r2SCAN gives LiEu2(CN2)I3 [Fd-3m] an electrons per atom (filled shells, N 2p) of 3.9, a band centre from the valence band top (filled shells, N 2p) of -5.64 eV, an electrons per atom (filled shells, I 5p) of 5.4 and a band centre from the valence band top (filled shells, I 5p) of -4.15 eV. r2SCAN gives AgAu3ZnGa [P2_1/m] an electrons per atom (filled shells, Ga 4s) of 1.4, a band centre from the Fermi level (filled shells, Ga 4s) of -6.44 eV, an electrons per atom (filled shells, Ga 4p) of 2.5 and a band centre from the Fermi level (filled shells, Ga 4p) of -4.14 eV.